Calculated properties

At the PBEsol level, Si: the Si(001) surface with 6 F added, structure f66d45 shows an energy relative to the starting structure of -2.84 eV.